First-principles data

amorphous HfO2 surface bearing 6.7 OH groups per nm², reaction PH2(tBu) → PH(tBu)* + H* (PH2(tBu) = (tert-butyl)phosphine), surface cell area 1.19 nm² | rev-vdW-DF2//r2SCAN+rVV10 (remark: not checked against measurements; one patch of a glass that a learned potential made) | reaction energy from the separated reactants to the adsorbed products: 0.84 eV
bare TiN(100), reaction MoCl5 → MoCl4* + Cl* at a full inhibitor layer of 1-hexyne (bound by BuCCH → C6H9* + ½ H2; 5.6 per nm²), 1.78 nm² cell | optB88-vdW//r2SCAN+rVV10 (remark: not checked against measurements; the inhibitors move aside, over an unknown barrier) | reaction energy from the separated reactants to the adsorbed products: -2.75 eV
cyclo[CH(SiH3)CHCHCHCH]* → Cp* + SiH3* (* = adsorbed) on Si-terminated tetragonal MoSi2(112) | RPBE//rev-vdW-DF2 (remark: not checked against measurements; the surface itself rearranges) | reaction energy with each species adsorbed separately: -0.19 eV
PO* dissociation to O* and P* on the Rh(211) surface | optB88-vdW//rev-vdW-DF2 (remark: not checked against measurements) | reaction energy with each species adsorbed separately: -0.11 eV